RbInCrBr6 (P312) was studied in HSE06, where its calculated bandgap equals 0.92 eV.

Bi3La3O11 (Pn-3) was studied in HSE06, where its calculated bandgap equals 0.00 eV.